| crystal | space group | functional | result |
|---|---|---|---|
| monoclinic TaCaBa2O6 | C2/m, monoclinic | DFT-LDA | DOS within ~0.2 eV of EF 0.946 states/eV per atom |
| cubic GaRhRuNb | F-43m, cubic | HSE | DOS within ~0.2 eV of EF 0.829 states/eV per atom; ⟨vF⟩ 2.826 10⁵ m/s; second-order elastic constant C11 87.38 GPa; second-order elastic constant C12 319.8 GPa; second-order elastic constant C44 96.62 GPa |